Calculated properties

| Formula | Space group | System | Functional | Remark | ΔEf [eV] |
|---|---|---|---|---|---|
| CaInVF₆ | P312, #149 | neutral Xeᵢ center, 27-atom supercell, referenced to the pure elements | MS-PBEl | doubtful: it includes the strain energy of another functional's geometry | 1.44 |
| MgPtPd4 | Cmmm | neutral Pd vacancy (site 1 of 2), 36-atom cell, from the pure elements | PET-OMAD-S (machine-learned potential) | - | 1.54 |
| Li₂HfBr₆ | P3̄1m, #162 | neutral V_Li center, 27-atom supercell, referenced to the pure elements | SevenNet-0+D3(BJ) (machine-learned potential) | - | 2.90 |
| ordered W₀.₂₅Mo₀.₇₅STe | Pmm2, #25 | neutral V_Te center (next to 2 Mo and 1 W), 24-atom supercell, referenced to the pure elements | HSE06 hybrid DFT | doubtful: it includes the strain energy of another functional's geometry | 2.84 |
| β-KP₂BiSe₆ | - | neutral V_Se center (site 6 of 6), 40-atom supercell, referenced to the pure elements | r2SCAN meta-GGA | - | 1.11 |
| MgZr3 | Pmmn | neutral Mg-on-Zr antisite (site 2 of 2), 32-atom cell, Mg-rich | SCAN | doubtful: it includes the strain energy of another functional's geometry | 0.42 |
| Ca₂AuCu | P4/mmm, #123 | neutral V_Ca center, 32-atom supercell, referenced to the pure elements | MACE-MPA-0 (machine-learned potential) | - | 1.83 |
| BaLaAuTe₃ | Cmcm, #63 | neutral La_Au center, 36-atom supercell, referenced to the pure elements | r2SCAN+D3(BJ)-ATM | doubtful: it includes the strain energy of another functional's geometry | 0.01 |
| RuAuZn₂ | P4/mmm, #123 | neutral V_Au center, 32-atom supercell, referenced to the pure elements | PET-MAD-S 1.6 (machine-learned potential) | - | 1.19 |
| WCrMn₄ | F4̄3m, #216 | neutral Mn_W center, 24-atom supercell, referenced to the pure elements | r2SCAN meta-GGA | doubtful: the cells may differ in a second way, such as a distortion that only some of them made, so their differences needn't come from the stated change | -1.28 |
| Al₄NP₃ | Amm2, #38 | neutral V_N center, 32-atom supercell, referenced to the pure elements | PET-OMat-S+D3(BJ) (machine-learned potential) | - | 3.50 |
| PbC₄O₄ | I4₁/amd, #141 | neutral Oᵢ center, 36-atom supercell, referenced to the pure elements | GGA-PBEsol | - | 2.71 |
| Au₃Cu₇ | P1̄, #2 | neutral Cu_Au center (next to 2 Au and 10 Cu), in the copper-rich limit, using a cell of 30 atoms | HSE06 hybrid DFT | doubtful: it includes the strain energy of another functional's geometry | -0.09 |
| Sr2Cu3Al6 | P31m | neutral Al-on-Cu antisite, 33-atom cell, from the pure elements | GGA-PBEsol | - | 0.14 |
| Hf2TaNb3C6 | P-3m1 | neutral Hf vacancy, 36-atom cell, from the pure elements | PET-OMat-S (machine-learned potential) | - | 6.13 |
| ZrTaMo2S8 | P-6m2 | neutral Mo vacancy, 36-atom cell, from the pure elements | r2SCAN+rVV10 | - | 5.89 |
| Ca₆MoO₈ | Fm3̄m, #225 | neutral Hᵢ center, 30-atom supercell, referenced to the pure elements | GGA-PBEsol | doubtful | 0.99 |
| Ni₂GaGeO₆ | R3, #146 | neutral V_Ni center (site 1 of 2), 40-atom supercell, referenced to the pure elements | r2SCAN meta-GGA | - | 3.29 |
| ZrNbSe2Te2 | P2/m | neutral Te vacancy, 24-atom cell, from the pure elements | HSE06+D3(BJ) | doubtful: it includes the strain energy of another functional's geometry | 2.60 |
| Y₂ZnAl | Fm3̄m, #225 | neutral V_Y center, 32-atom supercell, referenced to the pure elements | DFT-LDA | doubtful: it includes the strain energy of another functional's geometry | 2.82 |
| Ti₂Nb₃CN₄ | P6̄m2, #187 | neutral V_Nb center (site 2 of 2), 40-atom supercell, referenced to the pure elements | r2SCAN meta-GGA | - | 3.62 |
| ZrVTe4 | - | neutral Te vacancy (next to 1 V and 2 Zr) in a sheet, 36-atom cell, from the pure elements | SevenNet-0 (machine-learned potential) | - | 1.15 |
| NbPt₇ | C2/m, #12 | neutral Nb_Pt center (next to 3 Nb and 9 Pt), in the platinum-rich limit, using a cell of 32 atoms | r2SCAN meta-GGA | - | 2.39 |
| Ba₂AgIn₇ | P4̄m2, #115 | neutral V_In center (site 3 of 5), 30-atom supercell, referenced to the pure elements | SOGGA | doubtful: it includes the strain energy of another functional's geometry | 1.03 |